Simulation summary

Calculations on NaFe2(HPO4)(PO4) (space group P-1) with HSE06 yield a calculated energy band gap of 3.74 eV.
Calculations on CaNb10O18 (space group Pc) with HSE06 yield a calculated energy band gap of 0.90 eV.